DFT results

Within BEEF-vdW, an Ar(i)^{0} center in strontium copper oxide SrCu3O4 (space group P4/mmm) (32-atom supercell) is found to have an electronic density of states near the Fermi level (within about 0.4 eV) of 0.398 states/eV per atom, a spin polarisation in the vicinity of the Fermi level of 4.10 %, a M_tot per cell of 1.768 μ_B and a largest on-site spin moment of 0.422 μ_B. Within GGA-PBEsol, a neutral P vacancy in BiP (space group P2/m) (32-atom cell) is found to have an electronic density of states near the Fermi level (within about 0.4 eV) of 0.337 states/eV per atom. Within LDA, an Al(Zn)^{0} center (site 2 of 4) in intermetallic Mg3Zn8Al (space group Cm) (36-atom supercell) is found to have an electronic density of states near the Fermi level (within about 0.4 eV) of 0.292 states/eV per atom. A Sn(Nb) center (4-fold site) in niobium silicide Nb3Si2 (space group P4/mbm) (1 out of 18) was studied in GGA-PBEsol, where its electronic density of states near the Fermi level (within about 0.4 eV) equals 0.535 states/eV per atom. Within HSE06, an Ag(Ni) center in intermetallic Ru3NiAl4 (space group Pmmm) (1 out of 4) is found to have an electronic density of states near the Fermi level (within about 0.4 eV) of 0.227 states/eV per atom. Within rev-vdW-DF2, an Al(Si) center (next to 2 Hf, 2 Mo and 2 Pt) in hafnium molybdenum platinum silicide HfMoPt4Si6 (space group Pm) (1 out of 12) is found to have an electronic density of states near the Fermi level (within about 0.4 eV) of 0.314 states/eV per atom. intermetallic YPd2Zn4 (space group P42/mnm) was studied in r²SCAN, where its electronic density of states near the Fermi level (within about 0.4 eV) equals 0.351 states/eV per atom. Within HSE06, PdSi2P3 (space group Imm2) is found to have an electronic density of states near the Fermi level (within about 0.4 eV) of 0.093 states/eV per atom. A neutral Mn vacancy in MnCo4In (space group F-43m) (24-atom cell) was studied in HSE06, where its electronic density of states near the Fermi level (within about 0.4 eV) equals 0.327 states/eV per atom, its spin polarisation in the vicinity of the Fermi level equals -24.29 %, its M_tot per cell equals 41.07 μ_B and its largest on-site spin moment equals 4.108 μ_B. Within LDA, a Zn(Cu) center in intermetallic CoCuAl2 (space group Fm-3m) (1 out of 8) is found to have an electronic density of states near the Fermi level (within about 0.4 eV) of 0.494 states/eV per atom. A V(Mg)^{0} center (site 1 of 2) in intermetallic Mg3Pd12Al (space group P4/mmm) (32-atom supercell) was studied in mBEEF, where its electronic density of states near the Fermi level (within about 0.4 eV) equals 0.821 states/eV per atom. Within mBEEF, an As(Te) center in SnPd7P2Te2 (space group I4/mmm) (1 out of 4) (remark: doubtful: the average over energy may be far from the value at the Fermi level itself, and can even change the other way) is found to have an electronic density of states near the Fermi level (within about 0.4 eV) of 0.368 states/eV per atom.